compound  space group  functional  remark  result
NaAgZr2F11  P-1  HSE06  -  calculated least direct gap 3.16 eV
ZnHfF6  R-3  HSE06  -  calculated least direct gap 9.17 eV; calculated band gap with spin-orbit coupling 8.65 eV; calculated least direct gap with spin-orbit coupling 9.16 eV
CuC6N2H4SCl  Ima2  HSE06  -  calculated least direct gap 1.73 eV; calculated band gap with spin-orbit coupling 1.66 eV
SrNb(BO3)2  P-1  HSE06  -  calculated least direct gap 2.06 eV
Cr3Cl5F  Cmmm  r²SCAN+U+rVV10  -  calculated least direct gap 1.77 eV
VAsO4  P2_1/c  HSE06  -  calculated least direct gap 3.03 eV
C2H2F5N3S  P2_1/c  HSE06  -  calculated least direct gap 5.98 eV; calculated band gap with spin-orbit coupling 5.98 eV
AcIF2  P-3m1  HSE06  -  calculated least direct gap 5.40 eV; calculated band gap with spin-orbit coupling 5.02 eV; calculated least direct gap with spin-orbit coupling 5.02 eV
Cs3TbEr2Se6  C2/m  HSE06  4f levels left out  calculated least direct gap 3.05 eV
MnSbS2Cl  C2/m  HSE06  -  calculated least direct gap 2.44 eV; calculated band gap with spin-orbit coupling 2.23 eV
Tl2TbBiSe4  P2/m  HSE06  4f levels left out  calculated least direct gap 1.57 eV
MnAuO3  P2_1/m  HSE06  -  calculated least direct gap 2.89 eV; calculated band gap with spin-orbit coupling 2.76 eV
K2TlNpCl6  P2_1/c  r²SCAN+U  -  calculated least direct gap 2.82 eV; calculated band gap with spin-orbit coupling 2.48 eV
GdBr2F  P63/mmc  HSE06  -  calculated least direct gap 4.70 eV
KNpVCl6  P-31c  r²SCAN+U  -  calculated least direct gap 2.72 eV; calculated band gap with spin-orbit coupling 2.75 eV
Ba2GeTe3  C2/c  HSE06  -  calculated least direct gap 2.39 eV; calculated band gap with spin-orbit coupling 2.16 eV; calculated least direct gap with spin-orbit coupling 2.20 eV